Compound; Space group; System; Functional; Incompressibility [GPa]
Y2TiCoSi2; P-4m2; -; PET-OMat-S (machine-learned potential); 98
Ni2ZnSn4; R-3m; -; PET-OMat-S (machine-learned potential); 75
In2SnSTe2; P3m1; -; r²SCAN; 31
Y2PdMn3Ga4; P-4m2; -; PBEsol; 95
HfRh3B; Pm-3m; on the lattice of LaRh3B; PBEsol; 146
CdHg2ZnTe4; I-4; -; Stillinger-Weber (force field); 45
Hf3CoNi2Si3; P3m1; -; SevenNet-0 (machine-learned potential); 153
VNi2Al; Fm-3m; -; LDA; 218